Computed values

Crystal & Space group & Method & Result \\
\hline
Ca2MoWO8 & I-4 & DFT-LDA & density 5.549 g/cm³; mean distance to the nearest neighbour 1.878 Å; lattice constant a 5.144 Å; lattice constant c 11.04 Å; mean distance from W to its 4 nearest neighbours 1.785 Å; mean distance from Mo to its 4 nearest neighbours 1.772 Å \\
zinc-blende Si$_{0.5}$Ge$_{0.5}$ & F$\bar{4}$3m, no. 216 & DFT (PBE) & density 3.784 g/cm³; mean distance to the nearest neighbour 2.430 Å; mean distance from Ge to its 4 nearest neighbours 2.430 Å; mean distance from Si to its 4 nearest neighbours 2.430 Å \\
In$_{2}$Ag$_{3}$ & R$\bar{3}$m, no. 166 & r2SCAN meta-GGA & density 9.303 g/cm³; mean distance to the nearest neighbour 2.843 Å; lattice constant a 4.831 Å; lattice constant c 14.66 Å; mean distance from Ag to its 8 nearest neighbours 2.940 Å \\
TeSe5 & P1 & DFT (PBE) & density 4.762 g/cm³; mean distance to the nearest neighbour 2.446 Å; lattice constant a 4.517 Å; lattice constant b 6.828 Å; lattice constant c 6.848 Å; mean distance from Te to its 2 nearest neighbours 2.609 Å \\